First-principles data

cyclo[CCHCHCHCH] adsorbed on Si-terminated C54-TiSi2(111) precovered with 2.2 Ti(Cp) per nm², 1.82 nm² cell
functional: r2SCAN+rVV10//rev-vdW-DF2
remark: the same calculation in rev-vdW-DF2 missed its lab check on clean surfaces; the surface itself rearranges; the clean surface's cell may differ in width
adsorption energy difference from the bare surface (positive if weaker): 0.72 eV

H2 adsorbed on Al-terminated θ-CuAl2(001) precovered with 2.7 (Cp) per nm², cell cross-section 1.83 nm^2
functional: r2SCAN+rVV10//rev-vdW-DF2
remark: the same calculation in rev-vdW-DF2 missed its lab check on clean surfaces; the clean surface's cell may differ in width
adsorption energy difference from the bare surface (positive if weaker): -0.01 eV